Calculated properties

rocksalt lithium chloride
functional: PBE
static relative permittivity: 15
expt.: static permittivity = 12 (table mostly at 300 K)

InGa₄AlP₆ [#146], under biaxial strain of +1% in the (0001) plane
functional: PBEsol
remark: doubtful
static relative permittivity: 13

Al₃As₂P [#156]
functional: PBEsol
static relative permittivity: 11

Al3P2As [P3m1], +1% uniaxial strain along [0001]
functional: PBEsol
static relative permittivity: 11

scandium(III) oxide [#167]
functional: PBE
static relative permittivity: 22
expt.: Sc2O3 (bixbyite, Ia-3): static permittivity = 14

NaAgCl₂ [#123], under biaxial strain of +2.4% in the (110) plane
functional: PBEsol
static relative permittivity: 13

Ba₂ZrSnO₆ [#123], under biaxial strain of +2.4% in the (110) plane
functional: PBEsol
static relative permittivity: 43

2H-copper(I) gallium oxide, under biaxial strain of +2% in the (0001) plane
functional: r2SCAN
static relative permittivity: 10

GaAl₂BP₄ [#25]
functional: PBEsol
remark: doubtful
static relative permittivity: 12

rutile SnO2 [P42/mnm]
functional: PBEsol
remark: doubtful
static relative permittivity: 12
expt.: static permittivity = 14 (cassiterite, natural mineral grains)

GeSi3C4 [P3m1], -1.5% biaxial strain in the (0001) plane
functional: PBEsol
static relative permittivity: 11

K2PdC2 [P-3m1], -2.25% biaxial strain in the (10-10) plane
functional: PBEsol
remark: doubtful
static relative permittivity: 12

rubidium azide [#123]
functional: PBEsol
static relative permittivity: 6

MgZnO2 [P4/mmm], -3% biaxial strain in the (001) plane
functional: PBEsol
static relative permittivity: 19

gallium mononitride, +1.5% biaxial strain in (0001), no Poisson relaxation
functional: PBEsol
static relative permittivity: 11
expt.: unstrained GaN (hexagonal, P63mc): static permittivity = 9 (298 K)

caesium chloride [#221]
functional: LDA
static relative permittivity: 7
expt.: static permittivity = 7.2 (infrared reflectivity oscillator fit)